initially clean GaN(10-10) after adsorption of 2.0 H atoms per nm², in-plane supercell area: 0.99 nm2 by r2SCAN+rVV10 -> average Bader charge, before surface modification, on surface N atoms that receive 1 added H -1.59 e, Q<sub>Bader</sub> (mean, after modification) of surface N bonded to 1 added H -1.48 e, pre-modification average N–Ga back-bond distance (bonds that remain unbroken) at surface N sites that bind 1 added H 1.858 Å, mean d(N–Ga) of intact back bonds, post-modification, surface N with 1 added H 1.949 Å
inward diffusion of F at the stepped Mo(321) surface, the most weakly bound atom of an adsorbed layer of 10.8 F atoms/nm² (6 per cell), with the others left on the surface, from its most stable site up to 2.15 Å deep to that 2.15 to 4.3 Å deep by rev-vdW-DF2 (remark: not checked against measurements) -> overall energy barrier without zero-point correction 0.78 eV, ZPE-corrected barrier minus uncorrected barrier -0.01 eV, pre-exponential factor at 300 °C 5.4e+12 s⁻¹
3C-GaP, V<sub>Ga</sub>-Si<sub>Ga</sub> complex, charge -1, spin 1/2, about C1 symmetry, nucleus: Ga with 4 P at 2.35 to 2.38 Å, 2.35 Å from the atom with the most spin by r2SCAN on HSE06 geometries -> ∫(ρ↑ − ρ↓) dV over the atom's Voronoi cell 0.006 electrons
cadmium-doped InSb (F-43m) with a dopant concentration of 4.5×10²⁰ atoms/cm³ (3.12% of the indium replaced), regular array of uncharged dopant atoms, r2SCAN+rVV10-optimized cell of the undoped host, spin-orbit effects omitted by HSE06 on r2SCAN geometries (remark: not checked against measurements) -> M<sub>rms</sub>·V<sub>cell</sub> for dopant scattering of holes (q = 0.48 Å⁻¹, states 0.25 eV from E<sub>v</sub>) 50 eV Å³
amorphous In-Ga-Zn oxide (In:Ga:Zn = 2:1:3), Ga atom (neighbours O at 1.82, 1.85 and 1.86 Å; H at 1.67 Å; nearest metal Zn at 2.94 Å; 1.67 Å from the defect) at an O vacancy holding one H (charge -1; as H on metal; the missing O was bonded to 1 Ga and 3 Zn; nearest metals Ga at 1.8 Å, Zn at 1.9 Å, Zn at 2.5 Å, Zn at 2.9 Å and Zn at 3.3 Å) by r2SCAN meta-GGA (remark: not checked against measurements; a learned potential made the glass; it may ionize in a larger cell; metals trap two of the electrons, and in HSE06 such forms are almost never as stable as charge +1; without the cell's charged background, about 0.2 eV higher per unit of positive charge; with the core hole its sign may differ) -> initial-state gallium 1s core-electron binding energy minus its mean value in the film without defects 0.32 eV, initial-state Ga 1s core-level binding energy shift relative to the same atom in the defect-free structure 0.52 eV
the aqueous cleavage of the Ti-N bond of TiF3-NH2 (a cluster model of the oxidised surface of a nitride of Ti) by HF, 3 further explicit waters, etchant at 1 mol/L, a path on which the metal first binds the new group by ωB97M-V/SMD//B3LYP-D4 (remark: this method missed its lab check; includes the metal's uptake of water; the metal may hold too few waters) -> G<sub>rel</sub> of the reactant complex (RC) at 25 °C, with the infinitely separated reactants set to zero -96.4 kJ/mol, ΔG‡(TS1) vs. separated reactants (Ti–F formation + H transfer, 25 °C) -66.3 kJ/mol, G(intermediate) − G(separated reactants) at 25 °C (bond intact, new non-aqua ligand on the metal) -133.9 kJ/mol, Gibbs energy at 25 °C of the second transition state, where the titanium–nitrogen bond breaks, referenced to infinitely separated reactants -70.3 kJ/mol, ΔG of the product complex vs. separated reactants (25 °C) -141.7 kJ/mol
sapphire (Al<sub>2</sub>O<sub>3</sub>), V<sub>O</sub>-Ge<sub>Al</sub> complex, N↑ − N↓ equivalent to 0 μB at q = +1 and 1 μB at q = 0 by DD-r2SCAN (remark: such values missed their lab check) -> vertical transition energy for radiative electron capture, initial charge state +1 1.81 eV, vertical optical transition energy for electron ionization at q = 0 4.83 eV, vertical photoluminescence energy for hole capture at charge 0 5.32 eV, vertical photoionisation energy for hole release from charge state +1 8.34 eV
amorphous In-Zn oxide (In:Zn = 2:1), In atom (bonded to 5 O; 3.81 Å from the defect) at interstitial H (charge -1; as H on metal; nearest metals Zn at 1.6 Å, Zn at 1.8 Å, Zn at 2.9 Å, In at 2.9 Å and In at 3.1 Å) by LAK on r2SCAN geometries (remark: such values missed their lab check, which had only other elements; a learned potential made the glass; usually not the lowest form at this charge) -> ¹¹⁵In C_Q -248 MHz
an O vacancy near the interface of amorphous SiO2 on β-Ga2O3(-201), 2.9 Å into the β-Ga2O3 from interface 1, total charge 0, reaction: the O vacancy + H2 → 2 H on its cations by r2SCAN meta-GGA (remark: one path at one site in one model; not checked against measurements) -> forward reaction barrier 0.38 eV, activation energy for the reverse reaction, E<sub>a</sub>,r 1.41 eV, E<sub>FS</sub> − E<sub>IS</sub> -1.03 eV
rutile cell of 8 TiO<sub>2</sub> formula units with 2 Ti replaced with In and 2 H inserted interstitially, lowest-energy configuration found, zero stress, space group Pm, axes of the ideal rutile cell with a ≤ b by GGA-PBEsol (remark: the same calculation in PBEsol on the r2SCAN+rVV10 structure missed its lab check) -> electronic dielectric constant along a 6.05, ε^∞_bb 6.28, optical-frequency dielectric constant for E ∥ c 6.60
wurtzite AlN, V<sub>N</sub>-Y<sub>Al</sub> complex, charge -1, spin 1, about Cs symmetry, nucleus: N with 4 Al at 1.87 to 1.94 Å, 3.56 Å from the atom with the most spin, mean of 2 alike by HSE06 hybrid DFT (remark: the ground state is unsure) -> PAW-sphere p spin population of the atom 0.032 electrons
free-standing TiO<sub>2</sub>(110) thin film (rutile, P42/mnm, 6 cation layers), 2×1 cell, bare, doped with 1 N for O and 1 F for O per 38 Å² cell, dopants in the outermost cation layer by r2SCAN+rVV10 (remark: not checked against measurements) -> shortest N–F distance 5.50 Å, mean change of the bond vectors well away from the dopants 0.02 Å